Calculated properties

SrF2(111), ligand transfer F* + Si(CH3)4 → CH3* + SiF(CH3)3, which hands CH3 to a top Sr atom (originally bonded to 7 F), 1.29 nm² slab cell
functional: r2SCAN+rVV10
length of the C–Sr bond formed in the reaction, in the product geometry: 2.85 angstrom